With r²SCAN + harmonic transition-state theory, we obtain for F diffusing interstitially in cubic gold (Fm-3m) (p(HF) = p(H2) = 1 bar, assuming a dilute solution and no compound formation) (remark: not checked against measurements) a log10 of the permeability in atoms/(m s) (100 °C) of -21.5, a log10 of the permeability in atoms/(m s) (400 °C) of -3.8 and a log10 of the permeability in atoms/(m s) (800 °C) of 4.4. Calculations on Ar diffusing interstitially in hexagonal tantalum mononitride (P-62m) (fast direction [001], Ar kicking out N, p_Ar = 1 bar, dilute-solution limit without compound formation) with r²SCAN + harmonic transition-state theory (remark: not checked against measurements; the small cell strains the interstitial, raising its energy; the small cell strains the saddle, raising its energy; one saddle of the network is mostly a move of host atoms, with an assumed prefactor; a lower path may have been missed) yield a log10 of the permeability in atoms/(m s) (100 °C) of -209.5, a log10 of the permeability in atoms/(m s) (400 °C) of -109.2 and a log10 of the permeability in atoms/(m s) (800 °C) of -62.6. Calculations on He diffusing interstitially in cubic tantalum metal (Im-3m) (p(He) = 1 bar, dilute-solution approximation, compound formation neglected) with r²SCAN + harmonic transition-state theory (remark: not checked against measurements; rough, as the barrier is comparable to kT) yield a log10 of the permeability in atoms/(m s) (100 °C) of -31.5, a log10 of the permeability in atoms/(m s) (400 °C) of -10.2 and a log10 of the permeability in atoms/(m s) (800 °C) of -0.3. With r²SCAN+rVV10 + harmonic transition-state theory on rescaled r²SCAN geometries and vibrations, we obtain for P diffusing interstitially in hexagonal tungsten carbide (P-6m2) (P replacing C at rest, the C atom expelled, fastest in-plane direction of (001), under 1 bar of P2 gas, ideal dilute solution, no compound phase) (remark: not checked against measurements; the small cell strains the interstitial, raising its energy; the small cell strains the saddle, raising its energy; the barrier within one plane is at rougher settings; one saddle of the network is mostly a move of host atoms, with an assumed prefactor; one hop wasn't confirmed by a DFT saddle, so a barrier may be higher) a log10 of the permeability in atoms/(m s) (100 °C) of -80.0, a log10 of the permeability in atoms/(m s) (400 °C) of -36.7 and a log10 of the permeability in atoms/(m s) (800 °C) of -16.6. With PBEsol + harmonic transition-state theory on rescaled r²SCAN geometries and vibrations, we obtain for I migration by the interstitial mechanism in Pt (Fm-3m) (on the way I takes a site of Pt and pushes that atom out, under 1 bar each of HI and H2, as if the solution stayed dilute and no compound formed) (remark: not checked against measurements; run without spin, though r2SCAN would give the crystal moments; the small cell strains the interstitial, raising its energy; the small cell strains the saddle, raising its energy; one saddle of the network is mostly a move of host atoms, with an assumed prefactor) a log10 of the permeability in atoms/(m s) (100 °C) of -95.3, a log10 of the permeability in atoms/(m s) (400 °C) of -44.8 and a log10 of the permeability in atoms/(m s) (800 °C) of -21.4. With PBEsol + harmonic transition-state theory on rescaled r²SCAN geometries and vibrations, we obtain for C diffusing interstitially in tetragonal Ta4N3 (I4/mmm) (C replacing and ejecting N, fastest direction in the (001) plane, under 1 bar CH4 + 1 bar H2, assuming dilute solution and no compound) (remark: not checked against measurements; a lower path may have been missed; beyond the dilute limit, so only a formal value) a log10 of the permeability in atoms/(m s) (100 °C) of -37.2, a log10 of the permeability in atoms/(m s) (400 °C) of -8.1 and a log10 of the permeability in atoms/(m s) (800 °C) of 5.6. Calculations on Ar migration by the interstitial mechanism in OsAl (Pm-3m) (under 1 bar of Ar, as if the solution stayed dilute and no compound formed) with r²SCAN+rVV10 + harmonic transition-state theory on rescaled r²SCAN geometries and vibrations (remark: not checked against measurements; the small cell strains the interstitial, raising its energy; the small cell strains the saddle, raising its energy) yield a log10 of the permeability in atoms/(m s) (100 °C) of -158.8, a log10 of the permeability in atoms/(m s) (400 °C) of -81.1 and a log10 of the permeability in atoms/(m s) (800 °C) of -45.1. Calculations on Cl diffusing interstitially in tetragonal iridium dioxide (P4_2/mnm) (Cl on the O site with that atom kicked out in the ground state, along the fastest diffusion direction, [001], at 1 bar Cl2, assuming a dilute solution and no compound formation) with RPBE + harmonic transition-state theory on rescaled r²SCAN geometries and vibrations (remark: not checked against measurements; one saddle of the network is mostly a move of host atoms, with an assumed prefactor; an unconverged hop may be higher; a lower path may have been missed; reaching this path from the most stable site may cost more) yield a log10 of the permeability in atoms/(m s) (100 °C) of -76.7, a log10 of the permeability in atoms/(m s) (400 °C) of -34.8 and a log10 of the permeability in atoms/(m s) (800 °C) of -15.3. Calculations on I migration by the interstitial mechanism in PtAl2 (Fm-3m) (at rest I takes a site of Pt and pushes that atom out, under 1 bar of I2, as if the solution stayed dilute and no compound formed) with r²SCAN + harmonic transition-state theory (remark: not checked against measurements; the lowest interstitial has a host atom off its site, which may take a high barrier to reach; in the undisturbed crystal it would dissolve less, bind to vacancies much more strongly and perhaps move faster) yield a log10 of the permeability in atoms/(m s) (100 °C) of -48.2, a log10 of the permeability in atoms/(m s) (400 °C) of -18.5 and a log10 of the permeability in atoms/(m s) (800 °C) of -4.7. Calculations on B diffusing interstitially in cubic cobalt disilicide (Fm-3m) (B_Co at rest (Co ejected), p(B2H6) = p(H2) = 1 bar, infinite dilution, compound formation suppressed) with r²SCAN + harmonic transition-state theory (remark: not checked against measurements; the lowest interstitial has a host atom off its site, which may take a high barrier to reach; in the undisturbed crystal it would dissolve less, bind to vacancies much more strongly and perhaps move faster; reaching this path from the most stable site may cost more; beyond the dilute limit, so only a formal value) yield a log10 of the permeability in atoms/(m s) (400 °C) of 4.9 and a log10 of the permeability in atoms/(m s) (800 °C) of 13.8. Calculations on N diffusing interstitially in tetragonal niobium trialuminide (I4/mmm) (in the (001) plane, along the fastest direction, NH3 and H2 at 1 bar each, hypothetical dilute solid solution with no compound phases) with PBEsol + harmonic transition-state theory on rescaled r²SCAN geometries and vibrations (remark: not checked against measurements) yield a log10 of the permeability in atoms/(m s) (100 °C) of -12.9, a log10 of the permeability in atoms/(m s) (400 °C) of 3.6 and a log10 of the permeability in atoms/(m s) (800 °C) of 11.4. Calculations on P migration by the interstitial mechanism in CoAl (Pm-3m) (under 1 bar of P2, as if the solution stayed dilute and no compound formed) with r²SCAN + harmonic transition-state theory (remark: not checked against measurements; run without spin, though r2SCAN would give the crystal moments; the small cell strains the interstitial, raising its energy; the small cell strains the saddle, raising its energy) yield a log10 of the permeability in atoms/(m s) (100 °C) of -58.2, a log10 of the permeability in atoms/(m s) (400 °C) of -24.5 and a log10 of the permeability in atoms/(m s) (800 °C) of -8.8.